Calculations on Y2HfTiN2O4 (C2) with MACE-MPA-0 (machine-learned potential) yield a formation energy of -2.84 eV per atom.
Calculations on Ni4HgSb (C2/m) with hybrid DFT (HSE06) yield a formation energy of 0.05 eV per atom.
With DFT (PBEsol), we obtain for Ni4ZnAs3 (P-6m2) a formation energy of -0.25 eV per atom.
With hybrid DFT (HSE06), we obtain for V6ZnAu (Pm-3) (remark: doubtful) a formation energy of -0.05 eV per atom.
Calculations on Sr5Bi2O2 (P4/mmm) with optB86b-vdW yield a formation energy of -1.85 eV per atom.
Calculations on In2Ga2N3As (Pmm2) with DFT-LDA (remark: doubtful: it includes the strain energy of another functional's geometry) yield a formation energy of -0.23 eV per atom.
With PET-OMat-S (machine-learned potential), we obtain for Au2ZnGeSe4 (I-42m) a formation energy of -0.20 eV per atom.
Calculations on Pt3Rh (Pm-3m) with RPA@r2SCAN yield a formation energy of -0.02 eV per atom.
Calculations on In4PAsSb2 (I-42m) with MS2 (remark: doubtful: it includes the strain energy of another functional's geometry) yield a formation energy of -0.12 eV per atom.
With AM05, we obtain for Hf2CdN (Cmcm) (remark: doubtful: it includes the strain energy of another functional's geometry) a formation energy of -1.01 eV per atom.
With BEEF-vdW, we obtain for Sr5Se4Te (I4/m) a formation energy of -2.05 eV per atom.
Calculations on CaF2 (P42/mnm) with r2SCAN+D3(BJ) (remark: doubtful: it includes the strain energy of another functional's geometry) yield a formation energy of -4.20 eV per atom. When CaF2 (fluorite, Fm-3m) is measured, the formation enthalpy is -1219.6 kJ/mol (298.15 K).
With DFT (r2SCAN), we obtain for ScRhCu2 (P4/mmm) a formation energy of -0.49 eV per atom.
With DFT (PBEsol), we obtain for AgAlS2 (P42/m) a formation energy of -0.67 eV per atom.
Calculations on Pt3S (Cmcm) with DFT (PBEsol) yield a formation energy of 0.00 eV per atom.
Calculations on Li4AuI2Cl (P2/m) with r2SCAN+D3(BJ)-ATM+SOC yield a formation energy of -1.28 eV per atom.
Calculations on BaSr2In4O9 (R32) with vdW-DF-cx (remark: doubtful: it includes the strain energy of another functional's geometry) yield a formation energy of -2.18 eV per atom.
Calculations on Ga3N2P (P31m) with vdW-DF3-opt1 (remark: doubtful: it includes the strain energy of another functional's geometry) yield a formation energy of -0.36 eV per atom.
Calculations on LiAgIn2S4 (I-4) with DFT-LDA (remark: doubtful: it includes the strain energy of another functional's geometry) yield a formation energy of -0.75 eV per atom.
Calculations on In2SnBi2 (C2/m) with DFT (PBEsol) yield a formation energy of 0.03 eV per atom.
With DFT (r2SCAN), we obtain for CdAu2Zn (P4/mmm) a formation energy of -0.17 eV per atom.
Calculations on TiSn2S4Se2 (P-3m1) with r2SCAN+rVV10 yield a formation energy of -0.83 eV per atom.
Calculations on Y2Fe2BC (Imma) with r2SCAN+rVV10 yield a formation energy of -0.21 eV per atom.
With r2SCAN+SOC, we obtain for Ca3ZnSn2 (P4/mmm) a formation energy of -0.55 eV per atom.